Within PBEsol on HSE06 geometries, the v_Ga-Al_Ga complex in gallium nitride (GaN) (charge -2, spin 1/2, about C1 symmetry, nucleus: N with 4 Ga at 1.95 to 1.97 Å, 2.97 Å from the atom with the most spin) is found to have an isotropic ¹⁴N hfcc of 3.68 MHz, an axial part b of the ¹⁴N hyperfine interaction (A∥ = a_iso + 2b) of 1.91 MHz, a quadrupolar coupling constant CQ for nitrogen-14 of -0.12 MHz and an integrated spin magnetization in the atom's Voronoi volume of 0.036 electrons. An N atom (bonded to C and Si; one of 4 alike) of gaseous tetrakis(isocyanato)silane (Si(NCO)4) (single molecule in vacuum) was studied in PBEsol ΔSCF on r²SCAN+rVV10 geometries, where its N 1s core-electron binding energy (CEBE) relative to vacuum after calibration to a single measured line equals 406.05 eV and its N 1s BE shift from N with 3 bonded H neighbors in NH3 vapor equals 0.53 eV. Within r²SCAN ΔSCF on r²SCAN+rVV10 geometries, a surface Ti atom (bonded to 6 O; 1.5 Å below the adsorbate-free surface's top heavy atom) beside the adsorbed product of the step O-TiCl3* + H2O → O-TiCl2(OH)* + HCl (earlier: TiCl4 binds at O-H and loses Cl as HCl) on hydroxylated anatase TiO2(001) surface (4.7 terminal OH/nm²) (surface coverage 0.78 nm⁻²) (remark: its lab check passed, but had no case like this; the real surface's full reconstruction is left out; the product may have lower forms; less sure for a transition metal in a compound) is found to have a Ti 2p3/2 core-level shift with respect to the substrate line of 0.11 eV, a Ti 2p3/2 CLS in the initial-state approximation, relative to the substrate peak of 0.00 eV and a Ti 2p3/2 XPS shift due to final-state effects, measured from the substrate's own peak of 0.11 eV. Within transition-state theory on PBE0-D3(BJ) on r²SCAN+rVV10 geometries, one Kr atom in compacted amorphous SiO2 (remark: not checked against measurements; the glass is a bond-switching model; uncertain by an order of magnitude or more; a real film may be far more permeable) is found to have a common logarithm of the infinite-dilution permeability in mol m⁻¹ s⁻¹ Pa⁻¹ at T = 25 °C (median of 5 supercells) of -67.3, a common logarithm of the infinite-dilution permeability in mol m⁻¹ s⁻¹ Pa⁻¹ at T = 200 °C (median of 5 supercells) of -47.8, a common logarithm of the infinite-dilution permeability in mol m⁻¹ s⁻¹ Pa⁻¹ at T = 400 °C (median of 5 supercells) of -37.9 and a common logarithm of the infinite-dilution permeability in mol m⁻¹ s⁻¹ Pa⁻¹ at T = 900 °C (median of 5 supercells) of -27.9. Within r2SCAN, an O atom (bonded to 1 In and 3 Zn; 3.15 Å from the defect) at an O vacancy (charge +2; the missing O was bonded to 3 In; nearest metals In at 2.1 Å, In at 2.2 Å, In at 2.2 Å, Zn at 3.0 Å and In at 3.2 Å) in amorphous InGaZnO4 (remark: such values missed their lab check; a learned potential made the glass) is found to have a ¹⁷O quadrupolar coupling constant C_Q of -1.26 MHz and an asymmetry parameter of the nuclear quadrupole interaction of 0.50. a pair of neutral Mg and Fe atoms in vacuum (lowest electronic state found, classical scattering, repulsive part of the potential, vs. center-of-mass energy) was studied in scalar-relativistic PBE0 (remark: not checked against measurements), where its elastic momentum-transfer cross section Qm at 100 eV equals 2.86 Å², its elastic momentum-transfer cross section Qm at 300 eV equals 1.63 Å², its elastic momentum-transfer cross section Qm at 1000 eV equals 0.751 Å² and its elastic momentum-transfer cross section Qm at 3000 eV equals 0.345 Å². the gas-phase dissociative electron attachment e⁻ + c-C6H12 → C6H11 (SMILES [CH]1CCCCC1) + H⁻ (parent molecule: cyclohexane) was studied in r²SCAN-D4//ωB97X-D3(BJ) (remark: not checked against measurements), where its thermochemical onset at 0 K equals 3.25 eV. The etch step (*Ge)(*Si)(*SiF)SiF + HF(g) → (*Ge)(*SiF)SiF2 + *SiH (HF breaking the Si-Si back bond; Ge in place of one of the site's Si neighbours) on F-terminated Si(100)-(2×1) (one F per dimer atom) (simulation cell of 1.18 nm²) was studied in HSE06-D3(BJ)//r²SCAN+rVV10 (remark: r2SCAN+rVV10 missed its lab check on barriers), where its ΔE‡ relative to the adsorbed reactants equals 1.66 eV, its ETS (relative to separated reactants) equals 1.34 eV and its reverse barrier height equals 1.93 eV. the gas-phase reaction VCl4 → VCl3 + Cl was studied in a collision-limit estimate on CCSD(T)//PBE0-D3(BJ) (remark: not checked against measurements; the program warned about an electronic state), where its log10 of the upper limit to the high-pressure-limit rate constant (s⁻¹) at 200 °C equals -17.2, its log10 of the upper limit to the high-pressure-limit rate constant (s⁻¹) at 300 °C equals -11.2 and its log10 of the upper limit to the high-pressure-limit rate constant (s⁻¹) at 400 °C equals -7.0. Within LAK on r²SCAN geometries, an O atom (bonded to 2 In and 3 Zn at 1.95 to 2.52 Å) in amorphous indium-zinc oxide (1:5 In:Zn) (pristine, quenched model 1) (remark: such values missed their lab check; a learned potential made the glass) is found to have a ¹⁷O quadrupolar coupling constant C_Q of -1.65 MHz. Within LAK ΔSCF on r²SCAN geometries, an O atom (of a hydroxyl; neighbours Ga at 1.87 Å (which has 5 O); H at 0.969 Å; 0.97 Å from the defect) at interstitial H (charge -1; as a hydroxyl; nearest metals Ga at 2.4 Å, Zn at 2.6 Å, In at 3.0 Å, Ga at 3.1 Å and Zn at 3.3 Å) in amorphous In-Ga-Zn oxide (In:Ga:Zn = 1:3:2) (remark: a learned potential made the glass; metals trap two of the electrons, and in HSE06 such forms are almost never as stable as charge +1; includes a lasting rearrangement of the glass; without the cell's charged background, about 0.2 eV higher per unit of positive charge) is found to have an O 1s core-level binding energy shift relative to the O average in the defect-free film of 1.23 eV. Within PBE0-D3(BJ)//ωB97X-D3(BJ), the reaction IrF3(NH2)(g) → IrF2(NH2)(g) + F(g) (remark: not checked against measurements) is found to have an energy required to break the bond at T = 0 K of 3.63 eV. Within r²SCAN+rVV10, a vacuum-separated HfO2 (011) slab containing 8 cation planes and constructed from the non-centrosymmetric orthorhombic structure (space group Pca2_1) (polar axis ∥ c, double-sided HF adsorption at 3 per 37 Å² per face) (remark: not checked against measurements) is found to have a Δd_1,2/d_bulk (cation layers counted from the positive-polarization face) of -6.8 %, a Δd_2,3/d_bulk (cation layers counted from the positive-polarization face) of 2.5 %, a Δd_3,4/d_bulk (cation layers counted from the positive-polarization face) of 0.7 %, a Δd_4,5/d_bulk (cation layers counted from the positive-polarization face) of 1.4 %, a Δd_5,6/d_bulk (cation layers counted from the positive-polarization face) of -0.1 % and a Δd_6,7/d_bulk (cation layers counted from the positive-polarization face) of 0.7 %. the gas-phase dissociative electron attachment e⁻ + CF3C≡CF → CF3⁻ + C2F (parent molecule: tetrafluoropropyne) was studied in PBE0-D3(BJ)//ωB97X-D3(BJ) (remark: not checked against measurements), where its thermochemical onset at 0 K equals 3.78 eV. Within HISS, a Ga DB backed by three N atoms near the GaN(0001)/HfO2 interface (0.7 Å into the GaN from interface 1, the Ga face, (0001), of GaN against HfO2, total charge 0, reaction: Ga• + H2 → Ga-H + H) (remark: one path at one site in one model; the end was held apart, and is no minimum; the released atom ends up bonded, not free; not checked against measurements) is found to have an energy of the reaction-path end point relative to the neutral dangling bond and H2 at infinite separation of 1.09 eV. The step along [1-10] on the (110) surface of Mo (space group Im-3m) (unreconstructed, one layer high, from the vicinal (3 3 -2) surface with terraces 4.7 Å wide, for the Mo atom with 11 neighbours within 3.25 Å) was studied in PBEsol, where its outward displacement from the bulk position normal to the vicinal surface equals -0.03 Å, its mean bond-length relaxation (d − d_bulk)/d_bulk equals -1.3 % and its occupied d-band center relative to the Fermi level equals -2.62 eV.